Calculations on Se3Y2 [C2/c] with r²SCAN+rVV10 yield a 4d orbital population per Y atom (occupied states) of 1.8, a 4p orbital population per Se atom (occupied states) of 4.7 and a centre of gravity of the occupied Se 4p states with respect to the top of the valence band of -1.85 eV. Calculations on Sc8Cu2Zn [C2/m] with r²SCAN yield a 3d orbital population per Sc atom (occupied states) of 1.9, a Sc 3d-band center vs. EF (occupied states) of -1.12 eV, a 3d orbital population per Cu atom (occupied states) of 9.7, a Cu 3d-band center vs. EF (occupied states) of -3.31 eV, a 3d orbital population per Zn atom (occupied states) of 9.9 and a Zn 3d-band center vs. EF (occupied states) of -7.22 eV. Calculations on NaLiMn(CO3)(PO4) [P21] with r²SCAN+U yield a 2p orbital population per O atom (occupied states) of 5.0 and a centre of gravity of the occupied O 2p states with respect to the top of the valence band of -3.67 eV. With r²SCAN+rVV10, we obtain for Ag3As2K3 [R-3m] a 3p orbital population per K atom (occupied states) of 6.0, a centre of gravity of the occupied K 3p states with respect to the top of the valence band of -14.41 eV, a 4d orbital population per Ag atom (occupied states) of 9.8, a centre of gravity of the occupied Ag 4d states with respect to the top of the valence band of -4.14 eV, a 4s orbital population per As atom (occupied states) of 1.8 and a centre of gravity of the occupied As 4s states with respect to the top of the valence band of -9.89 eV. With r²SCAN, we obtain for Co2GeV [Fm-3m] a 4p orbital population per Ge atom (occupied states) of 3.3 and a Ge 4p-band center vs. EF (occupied states) of -5.08 eV. With r²SCAN+U, we obtain for Cl6LiMnPb [P-31c] a 6s orbital population per Pb atom (occupied states) of 1.9, a Pb 6s-band center vs. EF (occupied states) of -6.35 eV, a 6p orbital population per Pb atom (occupied states) of 1.2, a 3d orbital population per Mn atom (occupied states) of 5.1, a Mn 3d-band center vs. EF (occupied states) of -3.68 eV and a 3p orbital population per Cl atom (occupied states) of 5.5. With r²SCAN, we obtain for Sr2NiAuAs2 [P-6m2] a 3d orbital population per Ni atom (occupied states) of 9.1, a Ni 3d-band center vs. EF (occupied states) of -1.01 eV, a 5d orbital population per Au atom (occupied states) of 9.7, an Au 5d-band center vs. EF (occupied states) of -5.12 eV, a 4s orbital population per As atom (occupied states) of 1.7 and an As 4s-band center vs. EF (occupied states) of -11.04 eV. Calculations on Au2Ga2MgZr [P-6m2] with r²SCAN yield a 4p orbital population per Ga atom (occupied states) of 2.7 and a Ga 4p-band center vs. EF (occupied states) of -3.23 eV. Calculations on Na2ScPuO6 [R-3] with r²SCAN+U yield a 3d orbital population per Sc atom (occupied states) of 1.2, a centre of gravity of the occupied Sc 3d states with respect to the top of the valence band of -2.45 eV, a 6d orbital population per Pu atom (occupied states) of 1.7, a centre of gravity of the occupied Pu 6d states with respect to the top of the valence band of -3.17 eV, a 5f orbital population per Pu atom (occupied states) of 4.7 and a centre of gravity of the occupied Pu 5f states with respect to the top of the valence band of -1.83 eV. Calculations on N3NbSr2 [Cmc21] with r²SCAN yield a 4d orbital population per Nb atom (occupied states) of 3.3, a centre of gravity of the occupied Nb 4d states with respect to the top of the valence band of -2.62 eV, a 2p orbital population per N atom (occupied states) of 4.4 and a centre of gravity of the occupied N 2p states with respect to the top of the valence band of -1.50 eV. With r²SCAN+rVV10, we obtain for C3H10CuO8 [P-1] a 3d orbital population per Cu atom (occupied states) of 9.2, a centre of gravity of the occupied Cu 3d states with respect to the top of the valence band of -2.04 eV, a 1s orbital population per H atom (occupied states) of 0.4, a centre of gravity of the occupied H 1s states with respect to the top of the valence band of -7.29 eV, a 2p orbital population per C atom (occupied states) of 2.2 and a centre of gravity of the occupied C 2p states with respect to the top of the valence band of -6.16 eV. With r²SCAN, we obtain for Al19Co6U2 [C2/m] a 6d orbital population per U atom (occupied states) of 3.1, a U 6d-band center vs. EF (occupied states) of -3.00 eV, a 5f orbital population per U atom (occupied states) of 3.0, a U 5f-band center vs. EF (occupied states) of -0.53 eV, a 3d orbital population per Co atom (occupied states) of 8.1 and a Co 3d-band center vs. EF (occupied states) of -2.05 eV. With r²SCAN+rVV10, we obtain for Fr2PdPo2 [Immm] a 4d orbital population per Pd atom (occupied states) of 9.3, a centre of gravity of the occupied Pd 4d states with respect to the top of the valence band of -2.22 eV, a 6p orbital population per Po atom (occupied states) of 4.7 and a centre of gravity of the occupied Po 6p states with respect to the top of the valence band of -1.84 eV. With r²SCAN+rVV10, we obtain for Se2Te4Ti3 [P3m1] a 4p orbital population per Se atom (occupied states) of 4.5 and a Se 4p-band center vs. EF (occupied states) of -3.44 eV. Calculations on CeIrSi2Tc [I-4m2] with r²SCAN yield a 5d orbital population per Ce atom (occupied states) of 2.3, a Ce 5d-band center vs. EF (occupied states) of -2.82 eV, a 4f orbital population per Ce atom (occupied states) of 1.1, a Ce 4f-band center vs. EF (occupied states) of -0.54 eV, a 4d orbital population per Tc atom (occupied states) of 6.4 and a Tc 4d-band center vs. EF (occupied states) of -2.10 eV. Calculations on Ag3K3Se8Ta2 [C2/c] with r²SCAN+rVV10 yield a 3p orbital population per K atom (occupied states) of 6.0, a centre of gravity of the occupied K 3p states with respect to the top of the valence band of -13.72 eV, a 4d orbital population per Ag atom (occupied states) of 9.8, a centre of gravity of the occupied Ag 4d states with respect to the top of the valence band of -3.77 eV, a 5d orbital population per Ta atom (occupied states) of 3.8 and a 4p orbital population per Se atom (occupied states) of 4.7.